DFT-PBE run on NaY2F7 [Cmc21] finished: D_calc = 3.79 g/cm3, energy relative to competing phases = 46 meV/atom, crystal binding energy relative to isolated atoms = 5.57 eV atom⁻¹
DFT-r2SCAN run on Hf4N3 [R-3m] finished: D_calc = 13.55 g/cm3, crystal binding energy relative to isolated atoms = 7.38 eV atom⁻¹, electronic density of states at the Fermi level N(E_F) = 0.29 per eV per atom